Computed values

amorphous oxide with a metal composition of In:Ga:Zn = 1:1:4, 11 O atoms (those within 4 Å of the defect) at an O vacancy (charge +2; the missing O was bonded to 1 In and 2 Zn; nearest metals Zn at 1.9 Å, Zn at 2.2 Å, Zn at 2.6 Å, In at 3.0 Å and In at 3.4 Å) by r2SCAN meta-GGA (remark: not checked against measurements; a learned potential made the glass; without the cell's charged background, about 0.2 eV higher per unit of positive charge) → mean initial-state O 1s binding-energy shift (relative to the same atoms without the defect) -0.12 eV
amorphous Ga-Zn oxide (Ga:Zn = 2:1), Ga atom (bonded to 4 O; 3.16 Å from the defect) at interstitial H (charge -1; as a hydroxyl; nearest metals Zn at 2.3 Å, Ga at 2.4 Å, Zn at 2.9 Å, Ga at 2.9 Å and Ga at 3.1 Å) by r2SCAN meta-GGA (remark: such values missed their lab check; a learned potential made the glass; metals trap two of the electrons; includes a lasting rearrangement of the glass) → quadrupole coupling C_Q of ⁷¹Ga -11.2 MHz, field-gradient asymmetry η 0.26
HfSiO4 (space group I41/amd), Al on Si's site next to Si on Hf's site, charge 0, spin 1/2, about C1 symmetry, nucleus: O with 2 Si at 1.64 to 1.93 Å and 1 Hf at 2.19 Å, 2.48 Å from the atom with the most spin by DD-PBE0 on HSE06 geometries (remark: a lower, rearranged state exists) → isotropic ¹⁷O hyperfine coupling a -10.0 MHz, axial ¹⁷O hyperfine coupling b (A∥ = a + 2b) -2.58 MHz, quadrupole coupling eQVzz/h of ¹⁷O 4.41 MHz, net spin on the atom (in its Voronoi cell) 0.014 electrons
pristine Rh(111), band of the antisymmetric Rh-C stretch of C bonded to O and three Rh (mixed with the skeletal bend at C bonded to O and three Rh; skeletal bend at Rh bonded to C and 9 Rh; 2 modes per cell) at the reacting site after the step CoCp(CO)2 → Co(C5H5)(CO)* + CO*, cell area 1.0 nm² by rev-vdW-DF2 (remark: not checked against measurements; the product may have lower forms) → infrared intensity (per cell, field normal to the surface) 0.0 km/mol
gas-phase ligand-exchange reaction TaI5 + SiH(CH3)3 → TaHI4 + SiI(CH3)3 by r2SCAN-D4//ωB97X-D3(BJ) (remark: not checked against measurements) → activation enthalpy at 298 K (from separated reactants, singlet path) 49.8 kJ/mol
4H-SiC(0001), with one OH on each top Si atom, surface O atom (bonded to H and Si, and to Al of the adsorbate; donating an H bond to O; 0.1 Å above the adsorbate-free surface's top heavy atom) beside intact adsorbed AlMe2(OiPr), coverage 1.02 per nm² by r2SCAN on r2SCAN+rVV10 geometries (remark: an idealized termination) → Bader charge of O (ground state) -1.56 e, Bader charge of O (with the core hole, counting its charge) -0.95 e
V_N near the Si3N4/GaN interface on the polar faces of GaN, interface 1, GaN (0001) (Ga face)/amorphous Si3N4, d = 1.5 Å into the Si3N4 by HISS (remark: one site in one model; the defect moves or rebonds away from this site; the same calculation in HSE06 missed its lab check) → transition level above valence band of GaN (+1/-1) 2.72 eV
one antimony atom incorporated on the titanium sublattice of Ti5Si3 at 3.8 Å below the Si/Ti-terminated (0001) face by rev-vdW-DF2 (remark: this method missed its lab check on pure metals) → substitution energy (Sb taken from gaseous SbH3 minus 3/2 H2, Ti returned to solid Ti) 1.68 eV
amorphous In-Ga oxide (In:Ga = 1:1), In atom (bonded to 6 O; to 5 O without the defect; 2.67 Å from the defect) at an O vacancy holding two H (charge +2; as one H on metal and a hydroxyl; the missing O was bonded to 2 In and 2 Ga; nearest metals Ga at 2.0 Å, In at 2.3 Å, Ga at 2.3 Å, In at 3.0 Å and In at 3.3 Å) by HSE06 on r2SCAN geometries (remark: such values missed their lab check, which had only other elements; a learned potential made the glass) → quadrupole coupling C_Q of ¹¹⁵In -366 MHz
N2_ad → 2 N_ad on Pt(111) by optB88-vdW//rev-vdW-DF2 (remark: not checked against measurements) → reaction energy (each species adsorbed separately) 0.78 eV
gas-phase ligand exchange Rh(hfac)(CO)2 + Si2H6 → RhH(CO)2 + CF3C(O)CHC(CF3)OSiH2SiH3, hfac: hexafluoroacetylacetonate by PBE0-D3(BJ)//ωB97X-D3(BJ) (remark: not checked against measurements) → transition-state enthalpy at 298 K (relative to the separated reactants, singlet path, step 2 of 2) 111.6 kJ/mol
hydroxylated (0001) surface of hexagonal La2O3 with 10.0 OH groups per nm², surface O atom (bonded to 2 La, and to Ti of the adsorbate; level with the adsorbate-free surface's top heavy atom; one of 2 alike) beside the adsorbed product of the step O-H* + O-Ti(NMe2)3* → (O)2Ti(NMe2)2* + HNMe2 (earlier: Ti(NMe2)4 binds at O-H and loses NMe2 as HNMe2), areal coverage of 0.83 per square nanometer by r2SCAN+rVV10 (remark: one of several forms of this termination; the surface is metastable, as it has a lower form; the product may have lower forms) → shortest bond length O-La 2.52 Å, longest bond length O-La 2.65 Å, bond length O-Ti (to the adsorbate) 1.77 Å
TaN(10-11) surface reaction Ta(CH3O)4(NH)* → Ta(CH3O)4N* + H* (ε phase, N-terminated slab) by rev-vdW-DF2 → N-H distance in the transition state (breaking bond) 1.44 Å, magnitude of the transition state's imaginary frequency (rigid slab) 1382 cm-1, net Bader charge on the adsorbate in the transition state -1.22 e, zero-point correction to the forward barrier -0.17 eV
amorphous CaMgSi2O6 network, reaction Si-O + NH3 → Si-NH2 + H-O of one molecule with one Si-O bond, at one 1.6 Å bond picked as typical, with the attacked Si bonded to 4 O, and the leaving O to 1 Si, 1 Mg and 1 Ca at angles of 118° and 144° to the bond by transition-state theory on r2SCAN+rVV10 (remark: not checked against measurements; a learned potential made the glass; other bonds change too; includes the molecule's move from another atom, where it may react more easily; leaves out any barrier to the bond's final parting; no tunnelling or back reaction) → log10 of the prefactor in s⁻¹ (including the zero-point term, 25 °C) 14.6, log10 of the prefactor in s⁻¹ (including the zero-point term, 400 °C) 13.9, log10 of the prefactor in s⁻¹ (including the zero-point term, 900 °C) 13.8
cubic OsSi (osmium monosilicide) (space group Pm-3m), free-standing (110) nanofilm (thickness 0.83 nm), 4-atomic-layer film with current flowing along [1-10] at 300 K by RPBE on rescaled r2SCAN geometries (remark: not checked against measurements) → ballistic conductance per width 6.68 G₀/nm, ballistic conductance per cross-sectional area 0.616 ×10¹⁵ S/m², ratio to the bulk's ballistic conductance per area 1.28, ratio to the bulk's conductivity (at the same constant relaxation time) 0.722
F⁻-assisted hydrolysis of the Si–O bond in SiF3-OSi(OH)3 (SiO2 cluster model) in aqueous solution, associative alternative to the lowest reaction path identified, at 1 M etchant with 3 more explicit waters by r2SCAN-D4/SMD//B3LYP-D4 (remark: this method missed its lab check; the vibrations don't confirm a saddle) → Gibbs energy barrier at 25 °C (largest rise from the reactants or any minimum reached first) 44.3 kJ/mol